Y₅Ir₂Te₂ (100) (Cmce) | r²SCAN | work function 3.8 eV
Sc₄ZnS₂ (130) (Cmcm) | r²SCAN | work function 3.4 eV
TiVC (100) (I-42d) | r²SCAN | work function 3.5 eV
Tc5Si3 (I4/mcm), (101) surface | r²SCAN | work function 4.8 eV
Mg₂RhCu₃ (01-12) (R-3m) | r²SCAN | work function 4.1 eV
BaAl2Ge2 (I4/mmm), (116) surface | r²SCAN | work function 3.7 eV
YCu (110) (Pm-3m) | r²SCAN+rVV10 | work function 3.4 eV
ScPtGe (210) (Pnma) | r²SCAN | work function 3.9 eV
YPtAl (101) (Pnma) | r²SCAN | work function 3.1 eV
ScRh3Ga2 (Cmmm), (010) surface | r²SCAN | work function 4.8 eV
Ti₄InN (10-1) (C2/m) | r²SCAN | work function 3.9 eV
Tb₅Se₄ (10-17) (R-3m) | r²SCAN | work function 3.0 eV